Computed values

Formula; Case; Theory; Remark; net upward shift of the iodine atom 24.77 fs into the trajectory [angstrom]; net upward shift of the iodine atom 53.92 fs into the trajectory [angstrom]; net upward shift of the iodine atom 88.52 fs into the trajectory [angstrom]; net upward shift of the iodine atom 124.4 fs into the trajectory [angstrom]; net upward shift of the iodine atom 178.2 fs into the trajectory [angstrom]; net upward shift of the iodine atom 237.99 fs into the trajectory [angstrom]
copper (111) (clean starting surface, added iodine coverage 6.1 nm⁻²); recoil ejection of I from the surface, PKA: outermost I with 3 I–Cu bonds to the surface, E_PKA = 3.1 eV, direction: outward normal, cell: 0.66 nm², temperature: 0 K, one trajectory; r2SCAN molecular dynamics; may be off, as the trajectory didn't conserve energy well; 0.52; 1.05; 1.57; 2.02; 2.55; 3.02